| formula | symmetry | system | functional | remark | energy of formation [eV] |
|---|---|---|---|---|---|
| HfTi5N6 | P4/mmm | neutral point defect Ti_Hf, 48-atom supercell, elemental reference states | PET-MAD-S 1.6 (machine-learned potential) | - | -0.26 |
| Na2HOBr | P21/m | neutral point defect Li_i, 30-atom supercell, elemental reference states | WC | doubtful: it includes the strain energy of another functional's geometry | 1.23 |
| TaRu2Rh | P4/mmm | neutral Ta-on-Ru antisite, 32-atom cell, from the pure elements | HSE06 | doubtful: it includes the strain energy of another functional's geometry | -0.50 |
| HfCoP | Pnma | neutral Hf-on-Co antisite, 24-atom cell, from the pure elements | r²SCAN+rVV10 | - | 2.90 |
| ordered HfTa0.5Nb1.5N3 | P3m1 | neutral point defect v_N (site 3 of 6), 48-atom supercell, elemental reference states | r²SCAN | doubtful | 3.29 |
| Fe6Ga2Al | C2/m | neutral point defect Al_Ga, 27-atom supercell, elemental reference states | HSE06 | doubtful: it includes the strain energy of another functional's geometry | -0.23 |
| Ga5AlAs2Sb4 | Cm | neutral As vacancy (next to 4 Ga), 36-atom cell, from the pure elements | GGA-PBEsol | doubtful: a label or description may not fit the structure that was computed | 2.36 |
| Sc4ZrAg3 | P4/mmm | neutral point defect v_Zr, 32-atom supercell, elemental reference states | HSE06 | doubtful: it includes the strain energy of another functional's geometry | 2.76 |